Computed values

compound  symmetry  method  remark  result
Ni$_{2}$AuSn$_{4}$  R$\bar{3}$m  r2SCAN + Boltzmann transport  this method missed its lab check  ρ$_{a}$(673 K), phonon-limited 18.5 micro-ohm cm; c-axis phonon-limited resistivity at 673 K 44.8 micro-ohm cm; direction-averaged phonon-limited resistivity at 673 K 23.0 micro-ohm cm
WPt$_{2}$  Immm  RPBE + Boltzmann transport  the same calculation in r2SCAN missed its lab check  ρ$_{a}$(673 K), phonon-limited 22.3 micro-ohm cm; electron-phonon resistivity at 673 K along [010] 47.0 micro-ohm cm; c-axis phonon-limited resistivity at 673 K 87.9 micro-ohm cm; direction-averaged phonon-limited resistivity at 673 K 38.7 micro-ohm cm